DFT results

With r2SCAN+rVV10, we obtain for the ligand transfer F* + AlCl2(CH3) → Cl* + AlFCl(CH3), which hands Cl to a top Hf atom (originally bonded to 5 F and 3 O) on fluorinated monoclinic HfO2(-111), with 18.3 F per nm² (1.31 nm² cell) (remark: other bonds change too; the starting site has a lower form; the surface is metastable, as it has a lower form) a r(Cl–Hf) for the newly formed bond, product of 2.63 Å.